{"formula": "Ba1 Nb2 O6 Sr1", "sg": "P4/mmm, #123", "xc": "r2SCAN meta-GGA", "nearest neighbours (Nb–O) [Å]": 2.00, "nearest neighbours (Sr–O) [Å]": 2.84, "nearest neighbours (Ba–O) [Å]": 2.88}
{"formula": "Bi1 K2 Se4 Sm1", "sg": "P2/m, #10", "xc": "r2SCAN+rVV10", "nearest neighbours (Sm–Se) [Å]": 2.93, "nearest neighbours (Bi–Se) [Å]": 2.95, "nearest neighbours (K–Se) [Å]": 3.27}
{"formula": "BaAuGa", "sg": "P-6m2", "xc": "r2SCAN meta-GGA", "nearest neighbours (Au–Ga) [Å]": 2.66, "nearest neighbours (Ba–Au) [Å]": 3.52}
{"formula": "Ac2CoMnO6", "sg": "Fm-3m", "xc": "r2SCAN+U", "nearest neighbours (Mn–O) [Å]": 1.91, "nearest neighbours (Co–O) [Å]": 2.03, "nearest neighbours (Ac–O) [Å]": 2.79}
{"formula": "Bi1 F6 Rh1", "sg": "R-3, #148", "xc": "r2SCAN meta-GGA", "nearest neighbours (Rh–F) [Å]": 1.98, "nearest neighbours (Bi–F) [Å]": 2.27}
{"formula": "Al1 Cu1 Se2", "sg": "P42/m, #84", "xc": "r2SCAN+rVV10", "nearest neighbours (Cu–Se) [Å]": 2.26, "nearest neighbours (Al–Se) [Å]": 2.42}
{"formula": "O1 Sc2 Sn1", "sg": "Pnma, #62", "xc": "r2SCAN meta-GGA", "nearest neighbours (Sc–O) [Å]": 2.01, "nearest neighbours (Sc–Sn) [Å]": 3.00}
{"formula": "Ac1 Cs2 F6", "sg": "P-62m, #189", "xc": "r2SCAN meta-GGA", "nearest neighbours (Ac–F) [Å]": 2.51, "nearest neighbours (Cs–F) [Å]": 2.95}
{"formula": "sanguite (KCuCl3)", "sg": "P21/c, #14", "xc": "r2SCAN meta-GGA", "nearest neighbours (Cu–Cl) [Å]": 2.25, "nearest neighbours (K–Cl) [Å]": 3.10}
{"formula": "Cd1 O1", "sg": "Pm-3m, #221", "xc": "r2SCAN meta-GGA", "nearest neighbours (Cd–O) [Å]": 2.50}
{"formula": "Cl6 Cs1 Na1 Pu1", "sg": "P-31c, #163", "xc": "r2SCAN+rVV10", "nearest neighbours (Pu–Cl) [Å]": 2.60, "nearest neighbours (Na–Cl) [Å]": 2.76, "nearest neighbours (Cs–Cl) [Å]": 3.43}
{"formula": "C17H13F3N2O3S", "sg": "P-1, #2", "xc": "r2SCAN+rVV10", "nearest neighbours (C–H) [Å]": 1.07, "nearest neighbours (C–C) [Å]": 1.20, "nearest neighbours (C–N) [Å]": 1.33, "nearest neighbours (C–F) [Å]": 1.34, "nearest neighbours (O–S) [Å]": 1.45}
{"formula": "Ag2 Ca1 Cl6 Mg1", "sg": "R3, #146", "xc": "r2SCAN meta-GGA", "nearest neighbours (Mg–Cl) [Å]": 2.51, "nearest neighbours (Ag–Cl) [Å]": 2.63, "nearest neighbours (Ca–Cl) [Å]": 2.71}
{"formula": "Li2MnSiS4", "sg": "Pna21", "xc": "r2SCAN meta-GGA", "nearest neighbours (Si–S) [Å]": 2.13, "nearest neighbours (Li–S) [Å]": 2.40, "nearest neighbours (Mn–S) [Å]": 2.40}
{"formula": "Al6 Ti1 V1", "sg": "P4/mmm, #123", "xc": "r2SCAN meta-GGA", "nearest neighbours (Al–Al) [Å]": 2.67, "nearest neighbours (Ti–Al) [Å]": 2.67, "nearest neighbours (V–Al) [Å]": 2.67}
{"formula": "La2NiPdZn4", "sg": "Amm2", "xc": "r2SCAN meta-GGA", "nearest neighbours (Ni–Zn) [Å]": 2.53, "nearest neighbours (La–Ni) [Å]": 2.66, "nearest neighbours (Pd–Zn) [Å]": 2.66, "nearest neighbours (La–Pd) [Å]": 2.75}
{"formula": "Ge5 La8 Rh1", "sg": "I-4, #82", "xc": "r2SCAN meta-GGA", "nearest neighbours (La–Rh) [Å]": 2.89, "nearest neighbours (La–Ge) [Å]": 3.05}
{"formula": "Co1 H6 Na1 Sr1", "sg": "F-43m, #216", "xc": "r2SCAN meta-GGA", "nearest neighbours (Co–H) [Å]": 1.54, "nearest neighbours (Na–H) [Å]": 2.57, "nearest neighbours (Sr–H) [Å]": 2.57}
{"formula": "C20H24N2O14Rb2", "sg": "P-1, #2", "xc": "r2SCAN+rVV10", "nearest neighbours (O–H) [Å]": 0.97, "nearest neighbours (C–H) [Å]": 1.08, "nearest neighbours (C–O) [Å]": 1.22, "nearest neighbours (C–C) [Å]": 1.38, "nearest neighbours (C–N) [Å]": 1.39, "nearest neighbours (Rb–O) [Å]": 2.84}
{"formula": "TbNiZn", "sg": "P-62m", "xc": "r2SCAN meta-GGA", "nearest neighbours (Ni–Zn) [Å]": 2.51, "nearest neighbours (Tb–Ni) [Å]": 2.82}
{"formula": "Bi2 C1 N1 Zr4", "sg": "P-3m1, #164", "xc": "r2SCAN meta-GGA", "nearest neighbours (Zr–N) [Å]": 2.31, "nearest neighbours (Zr–C) [Å]": 2.34, "nearest neighbours (Zr–Bi) [Å]": 3.07}
{"formula": "B1 Ge1 Nb3", "sg": "Cmcm, #63", "xc": "r2SCAN meta-GGA", "nearest neighbours (Nb–B) [Å]": 2.21, "nearest neighbours (Nb–Ge) [Å]": 2.64}
{"formula": "PdPtAuAl", "sg": "P4mm", "xc": "r2SCAN meta-GGA", "nearest neighbours (Pt–Al) [Å]": 2.57, "nearest neighbours (Pd–Al) [Å]": 2.58, "nearest neighbours (Pd–Au) [Å]": 2.88}
{"formula": "Cu(C2SO4F3)2·4H2O", "sg": "P-1, #2", "xc": "r2SCAN+rVV10", "nearest neighbours (H–O) [Å]": 0.97, "nearest neighbours (C–O) [Å]": 1.23, "nearest neighbours (C–F) [Å]": 1.34, "nearest neighbours (S–O) [Å]": 1.42, "nearest neighbours (S–F) [Å]": 1.57, "nearest neighbours (Cu–O) [Å]": 1.95}